Simulation summary

HfMoC (space group Pnma), neutral Mo vacancy, 24-atom cell by GGA-PBE -> mean radial displacement of the defect's first coordination shell (positive outward) 0.101 angstrom, largest host-atom relaxation distance 0.433 angstrom
TiZrN2 (space group R-3m), neutral Ti-on-Zr antisite defect, 28-atom cell by GGA-PBE -> mean radial displacement of the defect's first coordination shell (positive outward) -0.049 angstrom, largest host-atom relaxation distance 0.051 angstrom
rutile-type CaBr2, neutral Br vacancy, 24-atom cell by r2SCAN meta-GGA -> mean radial displacement of the defect's first coordination shell (positive outward) -0.119 angstrom, largest host-atom relaxation distance 0.126 angstrom
Si4Ge3Sn (space group P3m1), neutral Si-on-Sn antisite defect, 32-atom cell by GGA-PBEsol -> mean radial displacement of the defect's first coordination shell (positive outward) -0.156 angstrom, largest host-atom relaxation distance 0.192 angstrom
Na5ReO6 (space group C2/m), neutral Na vacancy (site 2 of 3), 36-atom cell by GGA-PBEsol -> mean radial displacement of the defect's first coordination shell (positive outward) 0.067 angstrom, largest host-atom relaxation distance 0.199 angstrom
PbSi4C5 (space group I-4), neutral Si vacancy, 30-atom cell by GGA-PBEsol -> mean radial displacement of the defect's first coordination shell (positive outward) 0.231 angstrom, largest host-atom relaxation distance 0.259 angstrom
MgCd2Zn3O6 (space group P3m1), neutral Cd vacancy (site 2 of 2), 36-atom cell by GGA-PBE -> mean radial displacement of the defect's first coordination shell (positive outward) 0.083 angstrom, largest host-atom relaxation distance 0.210 angstrom
W4Se7Te (space group Pm), neutral Se vacancy (site 7 of 7), 24-atom cell by PBE+D3(BJ) -> mean radial displacement of the defect's first coordination shell (positive outward) -0.081 angstrom, largest host-atom relaxation distance 0.138 angstrom
MgZn4O5 (space group Imm2), neutral Zn vacancy (site 1 of 2), 30-atom cell by GGA-PBEsol -> mean radial displacement of the defect's first coordination shell (positive outward) 0.211 angstrom, largest host-atom relaxation distance 0.248 angstrom
BiAs (space group R3m), neutral Bi-on-As antisite, 32-atom cell by r2SCAN meta-GGA -> mean radial displacement of the defect's first coordination shell (positive outward) 0.171 angstrom, largest host-atom relaxation distance 0.172 angstrom
WIrO4 (space group Cmmm), neutral O vacancy (next to 2 Ir and 1 W), 24-atom cell by GGA-PBEsol -> mean radial displacement of the defect's first coordination shell (positive outward) -0.374 angstrom, largest host-atom relaxation distance 0.588 angstrom
HgFeAl4S8 (space group F-43m), neutral S vacancy (next to 3 Al and 1 Hg), 28-atom cell by GGA-PBEsol -> mean radial displacement of the defect's first coordination shell (positive outward) -0.274 angstrom, largest host-atom relaxation distance 1.453 angstrom
h-WO3 (space group P6/mmm), neutral W vacancy, 24-atom cell by r2SCAN meta-GGA -> mean radial displacement of the defect's first coordination shell (positive outward) -0.212 angstrom, largest host-atom relaxation distance 0.670 angstrom
Fe5CoPd2Ni2 (space group P2/m), neutral Fe-on-Ni antisite defect, 30-atom cell by GGA-PBE -> mean radial displacement of the defect's first coordination shell (positive outward) 0.011 angstrom, largest host-atom relaxation distance 0.044 angstrom
HfZrO4 (space group Pban), neutral Zr vacancy, 24-atom cell by GGA-PBE -> mean radial displacement of the defect's first coordination shell (positive outward) 0.108 angstrom, largest host-atom relaxation distance 0.196 angstrom
SnPtTe4 (space group P2/m), neutral Te-on-Pt antisite defect, 24-atom cell by rev-vdW-DF2 -> mean radial displacement of the defect's first coordination shell (positive outward) 0.311 angstrom, largest host-atom relaxation distance 0.377 angstrom
InGaBAs3 (space group P3m1), neutral In-on-Ga antisite defect, 24-atom cell by GGA-PBE -> mean radial displacement of the defect's first coordination shell (positive outward) 0.116 angstrom, largest host-atom relaxation distance 0.118 angstrom
Mg3Zn4O7 (space group R3m), neutral Zn vacancy (site 2 of 4), 42-atom cell by GGA-PBE -> mean radial displacement of the defect's first coordination shell (positive outward) 0.255 angstrom, largest host-atom relaxation distance 0.256 angstrom
Ti2CN (space group P-3m1), neutral Ti vacancy (next to 3 C and 3 N), 48-atom cell by GGA-PBEsol -> mean radial displacement of the defect's first coordination shell (positive outward) 0.064 angstrom, largest host-atom relaxation distance 0.102 angstrom
HfTi2TaSi8 (space group Pm), neutral Si vacancy (site 3 of 8), 24-atom cell by GGA-PBE -> mean radial displacement of the defect's first coordination shell (positive outward) -0.023 angstrom, largest host-atom relaxation distance 0.144 angstrom
AgPdAl2 (space group Fm-3m), neutral Al vacancy, 32-atom cell by r2SCAN meta-GGA -> mean radial displacement of the defect's first coordination shell (positive outward) -0.033 angstrom, largest host-atom relaxation distance 0.148 angstrom
MgZnO2 (space group R-3m), neutral O vacancy, 28-atom cell by GGA-PBE -> mean radial displacement of the defect's first coordination shell (positive outward) -0.073 angstrom, largest host-atom relaxation distance 0.257 angstrom
W3GeSi5 (space group Cm), neutral W vacancy (next to 10 Si), 27-atom cell by GGA-PBE -> mean radial displacement of the defect's first coordination shell (positive outward) -0.061 angstrom, largest host-atom relaxation distance 0.097 angstrom
Au5CuSn6 (space group P-3m1), neutral Sn vacancy (site 1 of 3), 36-atom cell by r2SCAN meta-GGA -> mean radial displacement of the defect's first coordination shell (positive outward) -0.014 angstrom, largest host-atom relaxation distance 0.096 angstrom